HCO on the (211) surface of rhodium precovered with 2.8 CH₂CHCH₂ species per nm², 1.07 nm² cell by rev-vdW-DF2 (remark: an adsorbed state may be short-lived) → shortest interfacial C–Rh bond, adsorbate C to surface Rh 2.08 angstrom, shortest interfacial O–Rh bond, adsorbate O to surface Rh 2.09 angstrom, internal C-H bond length of the adsorbate 1.11 angstrom, internal C-O bond length of the adsorbate 1.30 angstrom